First-principles data

| Compound | Symmetry | System | Functional | Remark | Result |
|---|---|---|---|---|---|
| β-ZrF4(100) | - | ligand transfer F* + CH3OH → OCH3* + HF, which hands OCH3 to a top Zr atom (originally bonded to 6 F), 1.54 nm² cell | r2SCAN+rVV10 | - | ZPE correction to the adsorption energy before reaction 0.1 eV; ZPE correction to the reaction energy (separated reactants → separated products) -0.05 eV |
| InGaZnO4 (R3m) with Re on 11.1% of the Zn sites (1.4×10²¹ cm⁻³) | - | crystal with Ga and Zn in separate layers, periodic array of neutral dopants, at the undoped r2SCAN lattice, site symmetry 1 | r2SCAN meta-GGA | not checked against measurements; another form is close in energy, and other methods may prefer it | net magnetic moment per dopant 3.96 Bohr magnetons; mean Δa/a0 (free cell) 0.443 %; c-axis strain εc for an unconstrained cell 0.105 %; linear strain transverse to c on releasing the cell constraint 0.612 %; Δa/a per unit doping concentration 3.25 Å^3; calculated bandgap variation arising from impurity-induced lattice strain alone -0.043 eV |
| cubic O3Y2 | - | aluminum-vacancy pair (Al_{Y}–v_{O}), charge +1, spin 1/2, on the Y site with 6 O at a mean 2.28 Å, about C1 symmetry, nucleus: O with 1 Al at 1.87 Å and 3 Y at 2.37 to 2.53 Å, 2.37 Å from the atom with the most spin | HSE06 hybrid DFT | - | isotropic hyperfine interaction with the oxygen-17 nucleus -14.7 MHz; ¹⁷O anisotropic HFCC A_aniso (A∥ = A_iso + 2A_aniso) -2.20 MHz; ¹⁷O quadrupolar coupling constant CQ -2.61 MHz; quadrupole asymmetry parameter 0.16; Voronoi atomic spin population ρ 0.040 electrons; local s-channel spin population (PAW-sphere projection) 0.002 electrons |
| GeO2 | P42/mnm | cleavage fracture on (100) planes, tetragonal rutile structure, split between adjacent oxygen planes spaced 0.50 Å apart | r2SCAN+rVV10 on r2SCAN geometries | not checked against measurements | relaxed cleavage energy (sum over both faces, 1×1 cell) 2.94 J m⁻²; unrelaxed cleavage energy (total for both faces) 4.15 J m⁻²; peak cohesive stress in unrelaxed cleavage, approximated by the stress at r2SCAN's peak-stress opening 31.9 GPa |
| clean GaN(10-10) slab | - | surface Ga atom (bonded to 3 N, and to N of the adsorbate; level with the adsorbate-free surface's top heavy atom; Ga-N 1.86 to 2.00 Å, Ga-adsorbate N 2.15 Å) beside the adsorbed product of the step NH3 → NH2* + H* (NH3 dissociates at a bond to H), surface coverage 1.01 nm⁻² | r2SCAN ΔSCF on r2SCAN+rVV10 geometries | its lab check passed, but had no case like this; the product may have lower forms | Ga 2p3/2 core-level shift with respect to the substrate line 0.32 eV; Ga 2p3/2 XPS shift due to initial-state effects, measured from the substrate's own peak 0.14 eV; Ga 2p3/2 final-state shift vs. the substrate line 0.18 eV |
| amorphous SiO2 with 4.1 OH/nm² | - | band of the Hf-N stretch of N bonded to two C and Hf (mixed with the N-C stretch of CH3 bonded to N; the lower in wavenumber of 2 such; one mode per cell) at the reacting site before the step O-H* + (O)2Hf(NEtMe)2* → (O)3Hf(NEtMe)* + HNEtMe (earlier: Hf(NEtMe)4 binds at O-H and loses NEtMe as HNEtMe, then the grafted group loses NEtMe as HNEtMe to another O-H), 1.5 nm² per periodic cell | r2SCAN+rVV10 | such values missed their lab check in r2SCAN+rVV10; one small patch, and a learned potential made the glass | harm. freq. 540 1/cm; harmonic frequency with H replaced by D 486 1/cm |
| H on PtSi(011) (b < a < c), Si-terminated and precovered with 17.7 Pt adatoms/nm² | - | slab cell with a surface area of 1.58 nm² | r2SCAN+rVV10//rev-vdW-DF2 | the same calculation in rev-vdW-DF2 missed its lab check on clean surfaces | formation energy referenced to gas-phase H2 -0.45 eV; weakening of adsorption relative to the clean surface (positive if weaker) 0.37 eV |
| the aqueous conversion of [Cu(C6H15NO3)(H2O)]²⁺ (trigonal bipyramidal, doublet, ligand bound by 3 alcohol OH and 1 amine N, protonated at coordinated alcohol O ×3) to [Cu(C6H15NO3)(H2O)3]²⁺ (octahedral, doublet, ligand bound by 2 alcohol OH and 1 amine N, protonated at alcohol O and coordinated alcohol O ×2) | - | balanced by liquid water; ligand, in any protonation state: triethanolamine | r2SCAN-D4/SMD//B3LYP-D4 with no outer waters | not checked against measurements; a structure keeps a stray imaginary mode | ΔG⦵ at 25 °C 16.7 kJ mol⁻¹ |
| near-interface Zn_Al in an a-Al2O3/a-InGaZnO4 stack | - | z = 1.3 Å into a-Al2O3 (z = 0 at interface 2), bonding neighbors: 4 O | HSE06 hybrid DFT | one site in one model; the glass itself may hold the carrier; this method missed its lab check | defect level (0/-1) above EV of a-InGaZnO4 0.98 eV; separation between the amorphous InGaZnO4 conduction-band edge and the 0/-1 trap level, EC − Et 1.64 eV; defect level (0/-1) above EV of a-Al2O3 0.80 eV; separation between the amorphous Al2O3 conduction-band edge and the 0/-1 trap level, EC − Et 4.64 eV |
| gas-phase reaction Ta(CH3)3Cl2 + N2H4 → Ta(NH2NH)(CH3)3Cl + HCl | - | - | transition-state theory with Eckart tunneling on r2SCAN-D4//ωB97X-D3(BJ) | the same calculation in ωB97M-V missed its lab check on rates; one step's saddle wasn't found in DFT | log₁₀ of the second-order rate constant (cm³ molecule⁻¹ s⁻¹) in the infinite-pressure limit at 100 °C -13.4; log₁₀ of the second-order rate constant (cm³ molecule⁻¹ s⁻¹) in the infinite-pressure limit at 200 °C -13.4; log₁₀ of the second-order rate constant (cm³ molecule⁻¹ s⁻¹) in the infinite-pressure limit at 300 °C -13.5; log₁₀ of the second-order rate constant (cm³ molecule⁻¹ s⁻¹) in the infinite-pressure limit at 400 °C -13.6 |
| amorphous Ta2O5 | - | reaction Ta-O + CH3OH → Ta-OCH3 + H-O of one molecule with one Ta-O bond, at one 1.9 Å bond picked for a low transition state, with the attacked Ta bonded to 6 O, and the leaving O to 2 Ta at an angle of 130° to the bond | transition-state theory on r2SCAN+rVV10 | not checked against measurements; a learned potential made the glass; other bonds change too; may be several orders of magnitude too high; the search is unsure in glasses with a metal; the attacked bond doesn't fully break; no tunnelling or back reaction | log10 rate coefficient (s⁻¹, molecule already at the bond, 25 °C) 8.3; lg r at 25 °C (reaction frequency r per bond in s⁻¹, gas uptake equilibrated at 1 bar) 2.3 |
| Ga2O3 in the amorphous phase | - | O atom (bonded to 3 Ga at 1.84 to 2.13 Å) (the higher in coupling of 2 such), melt-quench model no. 7, without defects | r2SCAN with semicore states | such values missed their lab check; a learned potential made the glass | ¹⁷O C_Q 5.13 MHz |
| gaseous MoO2I2 | - | name: diiododioxomolybdenum | G0W0@ωB97X-D3(BJ)//ωB97X-D3(BJ) | not checked against measurements | electron binding energy of occupied level 1, numbered downward from the highest with degenerate levels taken together 10.2 eV; electron binding energy of occupied level 2, numbered downward from the highest with degenerate levels taken together 10.4 eV; electron binding energy of occupied level 3, numbered downward from the highest with degenerate levels taken together 10.6 eV; electron binding energy of occupied level 4, numbered downward from the highest with degenerate levels taken together 11.0 eV; electron binding energy of occupied level 5, numbered downward from the highest with degenerate levels taken together 11.7 eV; electron binding energy of occupied level 6, numbered downward from the highest with degenerate levels taken together 12.1 eV |
| Ni in place of one Ta atom 3.7 Å below the N-terminated ε-TaN(10-11) surface | - | - | rev-vdW-DF2 | this method missed its lab check on pure metals | substitutional formation energy referenced to ferromagnetic solid Ni and to solid Ta 4.23 eV |
| Nb-Al compound Nb3Al | Pm-3n | free-standing (110) nanofilm (thickness 1.01 nm), 11-atomic-layer slab, both surfaces Nb-terminated, unrelaxed spacing of 0.92 Å to the subsurface Al layer, T = 300 K, transport along [001] | r2SCAN meta-GGA | not checked against measurements; magnetic here, unlike the bulk, perhaps spuriously; functionals differ widely on its moments; another spin state competes | width-normalized ballistic conductance 6.45 G₀/nm; area-specific ballistic conductance G_bal/A 0.494 ×10¹⁵ S/m²; ballistic conductance per unit area relative to bulk 0.512; electrical conductivity normalized to the bulk value for the same constant relaxation time 0.379; G↑/(G↑ + G↓) in the ballistic limit (↑ = majority spin) 51 % |
| aqueous-phase scission of the indium–nitrogen bond in In(OH)2(H2O)-NHIn(OH)2(H2O) (a molecular model for InN) by the HF2⁻ ion | - | 3 additional explicit H₂O, etchant at 1 mol L⁻¹, path starting with binding of the new group at the metal center | ωB97M-V/SMD//B3LYP-D4 | this method missed its lab check; includes the metal's uptake of water; the metal may hold too few waters; forms with a further bridge, which can be much lower, were left out | G(reactant complex) − G(separated reactants) at 25 °C -48.3 kJ mol⁻¹; Gibbs energy at 25 °C of the second transition state, where the indium–fluorine bond forms, referenced to infinitely separated reactants -40.7 kJ mol⁻¹; TS3 free energy vs. free reactants (In-N bond rupture, 25 °C) -8.3 kJ mol⁻¹ |
| reaction 2 NiCp(NO)(g) + 3 Al(CH3)3(g) → Ni2Al3(s) + 2 CpH(g) + HCN(g) + 2 CO(g) + 1/2 N2(g) + 6 CH4(g) | - | - | RPBE//rev-vdW-DF2 | this method missed its lab check, putting depositions too far uphill | reaction energy (electronic) -6.05 eV; Gibbs reaction energy at 200 °C, all gases at 1 bar each -9.52 eV; Gibbs reaction energy at 300 °C, all gases at 1 bar each -10.21 eV; Gibbs reaction energy at 400 °C, all gases at 1 bar each -10.87 eV |
| wurtzite Al0.86B0.14N(0001) film sandwiched between Si-terminated NiSi2(111) electrodes under short-circuit conditions | - | 8 cation planes thick, ordered alloy with zigzag chains of the rarer cation, fluorite-type NiSi2 strained to fit the film, abrupt single-domain model, planes counted from the interface that the polarization points away from | r2SCAN+rVV10 | not checked against measurements; the electrode is strained by up to 5.8%; an electrode reconstructed | out-of-plane polar displacement of cations relative to anions in cation layer 7 0.57 angstrom; out-of-plane polar displacement of cations relative to anions in cation layer 8 0.58 angstrom |
| added Ni atom in a-SiOCN (11% H) | - | averaged over the lowest-energy site in each cell | PBEsol on r2SCAN geometries | not checked against measurements; the glass is a bond-switching model | trap level Et − Ev (0/+) 0.64 eV |
| bimolecular surface reaction of WO2Cl2 and Si(CH3)3 adsorbates to WO2Cl and SiCl(CH3)3 adsorbates on the (110) face of tungsten | - | - | harmonic transition-state theory on rev-vdW-DF2 | this method missed its lab check on barriers; a pose with a barely broken bond is lower; an earlier saddle may be higher | log10 of the forward rate constant in s⁻¹ at 200 °C, per site at unit coverages -4.2; log10 of the forward rate constant in s⁻¹ at 300 °C, per site at unit coverages -0.9; log10 of the forward rate constant in s⁻¹ at 400 °C, per site at unit coverages 1.4 |
| ligand-exchange pathway from RuHCl3 + SiH4 to RuH2Cl2 + SiH3Cl in the gas phase | - | - | ωB97X-D3(BJ) | - | length of the reacting Si–H bond in the second reactant 1.48 angstrom; Si–H Mayer bond order in the second reactant (reacting bond) 0.96; Hirshfeld atomic charge q(Si) in the second reactant 0.29 e |
| titanium silicide TiSi2 | Fddd | randomly distributed Ar_Si substitutional defects, 2.9 defects per 100 lattice sites, i.e. 4% of the Si sublattice | DFT (PBEsol) | - | typical nearest-neighbor distance d(Ar–Ar) 4.95 angstrom; typical shortest Ar–Ti distance for each Ar atom 2.51 angstrom; typical shortest Ar–Si distance for each Ar atom 2.77 angstrom; typical nearest-neighbor distance d(Ti–Ti) 3.16 angstrom; typical shortest Ti–Si distance for each Ti atom 2.54 angstrom; typical nearest-neighbor distance d(Si–Si) 2.51 angstrom |
| the reaction Co(tmeda)Cl2(g) + 3 AlH(CH3)2(g) → CoAl(s) + 2 AlH(CH3)Cl(g) + 4 C2H4(g) + 2 HCN(g) + 11/2 H2(g) | - | tmeda: tetramethylethylenediamine | r2SCAN+rVV10//rev-vdW-DF2 | this method missed its lab check, putting depositions too far uphill | reaction energy (electronic) 5.79 eV; Gibbs reaction energy at 200 °C, all gases at 1 bar each -1.52 eV; Gibbs reaction energy at 300 °C, all gases at 1 bar each -2.77 eV; Gibbs reaction energy at 400 °C, all gases at 1 bar each -4.02 eV |
| bare α-Al2O3(0001) | - | Al atom (bonded to 3 N, and to 3 O of the surface) of intact adsorbed Al(NMe2)3, coverage 0.73 per nm² | r2SCAN ΔSCF on r2SCAN+rVV10 geometries | its lab check passed, but had no case like this; partly dissociated, with a bond stretched by over 18%; its calibration, in a metal, may not carry over | Al 2p3/2 binding energy (referenced to the vacuum level of the adsorbate-free surface, calibrated to one measured line) 79.80 eV |
| reaction Pt(MeCp)(CH3)3(g) + (CH3)3CNH2(g) → Pt(s) + CH3C(CH2)NH2(g) + 5 C2H4(g) | - | - | rev-vdW-DF2 | this method missed its lab check, putting depositions too far uphill | reaction energy (electronic) 2.63 eV; Gibbs reaction energy at 200 °C, all gases at 1 bar each -0.62 eV; Gibbs reaction energy at 300 °C, all gases at 1 bar each -1.24 eV; Gibbs reaction energy at 400 °C, all gases at 1 bar each -1.84 eV |
| amorphous In-Ga-Zn oxide (In:Ga:Zn = 1:1:2) | - | O atom (bonded to 2 In and 2 Zn; 3.72 Å from the defect) at an O vacancy (charge 0; the missing O was bonded to 1 Ga and 2 Zn; nearest metals Zn at 1.6 Å, Ga at 1.6 Å, Zn at 2.1 Å, Zn at 3.3 Å and Ga at 3.3 Å) | r2SCAN meta-GGA | such values missed their lab check; a learned potential made the glass; includes a lasting rearrangement of the glass | ¹⁷O C_Q -3.21 MHz; η (EFG) 0.62 |
| gas-phase ligand exchange Al(CH3)2Cl + Si(CH3)3(N(CH3)2) → Al(N(CH3)2)(CH3)Cl + Si(CH3)4 | - | - | ωB97X-D3(BJ) | - | entropy of reaction at 298 K and 1 bar -30.2 J/(mol K); change in zero-point energy on reaction 4.1 kJ mol⁻¹ |
| Si_3≡Si• + O near the HfO2/Si(001) interface | - | 0.7 Å deep in Si, interface 2, bottom Si(001)/HfO2 interface | HISS | one site in one model; the site was built around H, so may be tight; a lower structure may be missing; the passivant also bonds to other atoms; not checked against measurements | passivation reaction energy referenced to molecular O2 (EF at Si mid-gap, negative = exothermic) -5.01 eV; passivation ΔE (exothermic negative) for reaction with H2O giving off H2, Fermi level at gap center of silicon -2.25 eV |
| gaseous ZrEt4 | - | name: tetraethylzirconium | binary-encounter-Bethe (BEB) theory on Hartree-Fock orbitals with an ωB97M-V threshold | not checked against measurements | 10 eV total electron ionisation (EI) cross-section 1.02 Å²; 12 eV total electron ionisation (EI) cross-section 2.50 Å² |
| a-GaZnO (Ga:Zn = 1:2) | - | O atom (neighbours Ga at 1.91 Å (which has 4 O), Zn at 2.00 Å (4 O), Zn at 2.00 Å (4 O), Zn at 2.04 Å (4 O)), pristine, quenched model 5, 1 eV broadening, energies calibrated against the measured ZnO peak | LAK with a full core hole on r2SCAN geometries | not checked against measurements; a learned potential made the glass | cross section at the 1st of 2 maxima in the O K-edge NEXAFS spectrum 1.15 Mb; absolute height of the 2nd of 2 peaks in the oxygen K-edge absorption spectrum 0.89 Mb |
| interstitial O near the interface of amorphous HfO2 on amorphous InGaZnO4 | - | 3.2 Å into the amorphous HfO2 from interface 2, bonded to 1 Hf + 1 O at charge +2, bonded to 1 Ga + 2 In + 1 Zn at charge -2 | TASK | one site in one model; a metastable level in HSE06; the defect moves or rebonds away from this site; its depth differs with its charge; the same calculation in HSE06 missed its lab check | defect level (0/-1) above EV of a-InGaZnO4 1.64 eV |
| rutile MgF2 | P42/mnm | Be on Mg's site, with the pure elements as reservoirs | r2SCAN with HSE06 band edges | not checked against measurements | formation energy for EF in the middle of the band gap 2.29 eV; most stable charge state with the Fermi level at midgap 0.00 e |